Calculated properties

Within r²SCAN molecular dynamics, one impact of a neutral 35 eV Ar atom on rearranged form of amorphous SiO2 with F (incident along the normal, aimed at a point 0.1 Å from the middle of the widest gap between the top atoms, on a line that passes 1.84 Å from F 0.5 Å below the top and 1.56 Å from O 1.2 Å below the top, slab at 0 K) (remark: not checked against measurements; one trajectory, not a mean; a learned potential made the glass) is found to have a final polar angle of the scattered Ar atom relative to the surface normal of 30 ° and an angle between the incident and final velocities of the scattered Ar of 150 °.